InGaPSb [R3m]; WC (remark: doubtful: it includes the strain energy of another functional's geometry); ΔEf -0.05 eV/atom
LiSeS₇ [Cm, no. 8]; vdW-DF2; mean density of states in a window of roughly ±0.2 eV centred on EF 0.333 states/eV per atom